Si2GeO6 [C222] | r2SCAN meta-GGA (remark: doubtful: the cell and its end members may not have kept one structure) | E_mix (ref. SiO2 and GeO2, both P6222): 3.657 meV per atom